Formula & Space group & System & Method & Remark & Result \\
\hline
H_i in a-In-Mg-O (In:Mg = 5:1) & - & mean of 3 sites with 3 In coordinating the site, EF at the conduction band bottom, against ½H2 & HSE06 & a learned potential made the glass; not checked against measurements & energy of formation at charge -1, taking only the hydride form for charge -1 1.31 eV \\
W(110)/m-HfO2(010)/W(110) MIM structure with 5.6 added oxygen atoms per nm² & - & Hf atom (bonded to 8 O at 2.01 to 2.36 Å; bonded to the added O; 3.1 Å into the monoclinic HfO2(010) from the electrode's outer plane) at interstitial O (1.3 Å outside the electrode's outer plane) in a stack & LAK ΔSCF on r2SCAN geometries & atoms' shifts narrowly missed their lab check; one small model of the interface; a final state screened by an electron from the metal, up to 1 eV under the poorly screened one; the shift's zero is unsure by a few tenths of an eV; the frozen core made Hf's shifts 21% too large in test molecules & hafnium 4f core-electron binding energy relative to its average between 3 and 5.5 Å from the metal in defect-free monoclinic HfO2(010) 0.08 eV \\
(001)-oriented anatase TiO2/SiO2 superlattice & - & alternating layers 5 and 1 cation planes thick, no external stress, I-4m2 structure, ideal anatase setting with a ≤ b & PBEsol on r2SCAN+rVV10 geometries & not checked against measurements; functionals give different space groups & mean Born dynamical charge of oxygen in the a direction -2.99 e; average Born effective charge of O along the b axis -2.99 e; mean cc component of the Born effective charge tensor of O -2.59 e \\
gas-phase dissociation NbCl5(OMe2)⁻ → NbCl4(OMe2) + Cl⁻ & - & - & ωB97M-V//ωB97X-D3(BJ) & not checked against measurements & dissociation energy at 0 K 2.27 eV \\
alpha-alumina & - & substitutional iridium impurity at the aluminum site, charge +1, spin 1/2, about C3 symmetry, nucleus: Al with 6 O at 1.83 to 2.01 Å, 2.85 Å from the atom with the most spin, mean of 3 alike & HSE06 & - & ²⁷Al quadrupolar coupling constant -2.68 MHz; EFG asymmetry parameter η 0.15; Voronoi spin population of the atom 0.001 electrons; l = 0 projected spin population in the atom's PAW sphere 0.001 electrons \\
bare monoclinic ZrO2(-111) & - & ordered monolayer of the sulfonic acid C6H6O3S (R-SO3H → RSO3* + H*, R = phenyl, H* on a surface anion), 4.51 molecules per nm², 2 per cell & rev-vdW-DF2 & not checked against measurements & energy of reaction per attached molecule starting from the unfunctionalised substrate and the gas (negative if downhill) -2.46 eV; SAM formation energy per area vs the unfunctionalized surface and gas-phase precursor (favorable when negative) -11.1 eV/nm² \\
shorted capacitor of polar (Pca21) Hf0.5Zr0.5O2 (001) on Ti-ended TiN(111) and under Nb-ended NbN(111) & - & 8 cation planes thick, ordered alloy, rock-salt TiN and rock-salt NbN strained to fit the film, abrupt single-domain model, polarization counted from cubic fluorite, at the bottom electrode & r2SCAN+rVV10 & this method missed its lab check; an electrode reconstructed; electrons in the film probably pin an interface's barrier; includes any change in the interface's bonding & n-type SBH difference between polarization states (away from minus toward the electrode) 0.47 eV \\
diffusive transport of hafnium along the Cu(111)/TiN(111) coincidence interface (TiN terminated by N) & - & near-coincidence 4:3 cell, rotated through 30°, TiN layer under -2.4% and -2.4% in-plane strain & PBEsol & the same calculation in r2SCAN missed its lab check; an idealized interface & energy of substitutional Hf relative to the lowest-energy Hf configuration there 0.00 eV; ΔE(Hf_Cu–V_Cu) vs. the lowest-energy Hf configuration there 0.04 eV; relative energy of the Hf interstitial or interstitialcy, referenced to the most stable Hf state there 2.61 eV \\
IrO2/o-Hf0.5Zr0.5O2/IrO2 stack in short circuit ((001)-oriented Pca2_1 film, O-terminated (100) electrodes) & - & 8 cation planes thick, ordered alloy, rutile IrO2 strained to fit the film, abrupt single-domain model, polarization counted from cubic fluorite, with 1/2 O removed and 1/2 F added for each outermost cation at its top interface, polarized away from the top interface, planes counted from the interface that the polarization points away from & r2SCAN+rVV10 & not checked against measurements & mean net Bader charge on the cations of cation layer 1 2.66 e; mean net Bader charge on the cations of cation layer 2 2.67 e; mean net Bader charge on the cations of cation layer 3 2.67 e; mean net Bader charge on the cations of cation layer 4 2.67 e; mean net Bader charge on the cations of cation layer 5 2.67 e; mean net Bader charge on the cations of cation layer 6 2.67 e \\
molybdenite (molybdenum disulfide) & P6_3/mmc & substitutional oxygen impurity at the sulfur site adjacent to a hydrogen interstitial defect, 2H polytype, at the measured lattice, charge 0, Cs symmetry, local vibrational mode: the highest of 4, mainly a stretch of O-H & r2SCAN & - & anharmonic fundamental wavenumber without mode coupling 3300 cm^-1; anharmonic wavenumber of the first overtone 6305 cm^-1; anharmonic fundamental ν01 after H → D isotopic substitution 2456 cm^-1; anharmonic isotopic frequency ratio ν_H/νD 1.344; relative anharmonic shift from the harmonic wavenumber -6.9 % \\
ordered Hf0.5Zr0.5O2 & Pc & substitutional magnesium impurity at the hafnium site adjacent to a substitutional titanium impurity at the hafnium site, polar orthorhombic phase, Hf and Zr in alternate (001) planes, charge -1, spin 1/2, about C1 symmetry, nucleus: Zr with 7 O at 2.03 to 2.29 Å, 2.29 Å from the atom with the most spin & PBEsol on HSE06 geometries & this charge is never the stable one; the isotropic part is numerically unsure by about 3 MHz; the isotropic part lacks core polarization & isotropic hyperfine parameter a for zirconium-91 7.61 MHz \\
SiO2(101) surface (α-cristobalite) bearing 4.9 OH/nm² as single silanols & - & reaction O-H* + Ir(EtCp)(cod) → O-Ir(cod)* + EtCpH (first ligand exchange; cod = 1,5-cyclooctadiene), periodic surface cell, 1.63 nm² & ωB97M-V//r2SCAN+rVV10 & r2SCAN+rVV10 missed its lab check on barriers; the saddle may be that of another motion & Ea,fwd, largest local-minimum-to-saddle rise 1.77 eV; transition state energy with respect to the isolated reactants 0.74 eV; E_rev‡, largest minimum-to-saddle rise 0.64 eV \\
reaction in which H2O2 in water oxidizes the cadmium–tellurium bond of the CdTe model cluster Cd(OH)(H2O)2-TeH & - & stepwise oxidation mechanism, 3 additional explicit waters, etchant concentration 1 mol/L & LC-ωPBE-D3(BJ)/SMD//B3LYP-D4 & this method missed its lab check; B3LYP-D4 and ωB97M-V disagree, so the saddle may be misplaced; the metal has fewer neighbors than in many solids, so may react far more easily than its film; the metal may hold too few waters; ωB97M-V's barriers on metals are below measured ones & ΔG‡ at 25 °C (maximum rise in G from the reactants or any prior on- or off-path minimum) 122.4 kJ/mol; log10(k_Eyring/s⁻¹) per bond at 25 °C with 1 mol/L etchant -8.6 \\
4H-silicon carbide & - & substitutional lanthanum impurity at the carbon site, 4H structure, off-center La_C(h) with charge +3 at 1 × 10²⁰ cm⁻³, phonon scattering by carriers excluded, direction-averaged & HSE06 (partly with r2SCAN force constants) + T-matrix and Boltzmann transport & the same calculation in r2SCAN missed its lab check on dopants that give free carriers; from a small supercell, whose images affect the defect strongly & κL (300 K, defect mass perturbation only) 154 W/m-K \\
Ru (ruthenium) & Fm-3m & tensile axis ∥ [210], all other σij = 0 & PBEsol & the same calculation in r2SCAN missed its lab check; in r2SCAN an instability sets in before the peak & ideal strength in tension (first peak of the true stress vs. strain curve) 42.6 GPa \\
C on Si's site with added H near the interface of nitrided SiO2 on 4H-SiC(11-20) & - & 2.3 Å into the 4H-SiC from interface 1 & r2SCAN & one site in one model; the passivant doesn't stay bonded at the defect; not checked against measurements & binding energy (positive if bound) relative to interstitial H 6.8 Å into the 4H-SiC, Fermi level at the VBM of 4H-SiC 2.60 eV; E_bind(H) w.r.t. H_i 6.8 Å into 4H-SiC, positive if bound, EF = E_midgap of 4H-SiC 2.60 eV \\